Calculated properties

| formula | functional | remark | result |
|---|---|---|---|
| Ta3B2 (100) on a HoAs (100) substrate | r2SCAN+rVV10 | - | work of separation 2.23 J/m²; shortest distance across 2.62 Å; contact potential 0.28 eV |
| Li-terminated LiAlO2 (101)/Sb (0001) interface | r2SCAN+rVV10 | this method failed a lab check: a work of adhesion's change between two substrates | work of separation 0.23 J/m²; work of adhesion (at most twice the metal's surface energy) 0.23 J/m²; contact angle 103 degrees |
| orthorhombic perovskite BaTiO3 (100) on a Zn3P2 (001) substrate | r2SCAN+rVV10 | - | work of separation 0.95 J/m²; shortest distance across 1.95 Å; interface dipole -2.32 eV |
| Ni3P (110) on an YH2 (110) substrate | r2SCAN+rVV10 | - | work of separation 2.05 J/m²; shortest distance across 1.65 Å; contact potential 3.09 eV |
| NaMgAs (001) on a SrTiN2 (001) substrate | r2SCAN+rVV10 | - | work of separation 0.54 J/m²; shortest distance across 2.43 Å; interface dipole 0.34 eV |
| P-3m1 Ta2C(10-10) on I-42d ZnSnSb2(101) | r2SCAN+rVV10 | this method failed a lab check: work of separation | work of separation 2.98 J/m² |
| P-3m1 Ta2C(0001) on Fm-3m Ir(111) | r2SCAN+rVV10 | - | work of separation 6.71 J/m²; shortest distance across 2.50 Å; contact potential -0.59 eV |
| I-42d AgInSe2(103) on I-42d AgAlSe2(103) | r2SCAN+rVV10 | - | work of separation 1.34 J/m²; shortest distance across 2.38 Å; interface dipole -0.56 eV |
| La2O2Se (01-11) on a SrTiO3 (100) substrate | r2SCAN+rVV10 | - | work of separation 1.37 J/m²; shortest distance across 1.97 Å; interface dipole -0.58 eV |
| GaP (100) on a ZnAl2Se4 (100) substrate | r2SCAN+rVV10 | - | work of separation 2.27 J/m²; shortest distance across 2.29 Å; interface dipole 0.02 eV |
| trigonal La2O3 (0001) on an InN (10-10) substrate | r2SCAN+rVV10 | - | work of separation 1.43 J/m²; shortest distance across 2.14 Å; interface dipole -0.95 eV |
| TaTe4 (110) on a Pt (110) substrate | r2SCAN+rVV10 | - | work of separation 1.87 J/m²; shortest distance across 2.52 Å; contact potential -1.52 eV |